- tin selenide (SnSe) (P21/m), -3% uniaxial strain along [100]: HISS+SOC me* 0.21 m_0
- radium bismuth oxide RaBi2O6 (P-31m): TASK me* 0.55 m_0
- Zn3P2O8 (P-1), -0.75% uniaxial strain along [010]: GGA-PBEsol me* 0.42 m_0
- lead sulfide (PbS) (P63mc), +2% biaxial strain in the (0001) plane: r2SCAN+rVV10 me* 0.23 m_0 [measured: unstrained PbS (Fm-3m): electron mass 0.1 m_e]
- C6H4BCl3N2Se (C2/m), at 3 GPa: TASK me* 2.43 m_0
- thallium silver selenide TlAgSe (P4/nmm): r2SCAN+rVV10 me* 0.16 m_0
- carbon diselenide (CSe2) (P42/mnm), at 1 GPa: LDA me* 1.08 m_0
- cesium rubidium silver arsenide CsRb2Ag3As2 (R-3m), -4.5% biaxial strain in the (0001) plane: GGA-PBEsol me* 0.19 m_0